Calculated properties

Q: What does LAK give for a neutral vacant niobium site (5-fold site) in MoNb3CN2 (I4mm, no. 107) (35-site supercell)?
A: The near-Fermi-level density of states (DOS, window half-width ≈ 0.4 eV) is 0.486 states/eV per atom.

Q: What does PBE give for Ti substituting for Nb in Ta3Nb2C5 (R-3m) (1 in 8)?
A: The near-Fermi-level density of states (DOS, window half-width ≈ 0.4 eV) is 0.334 states/eV per atom.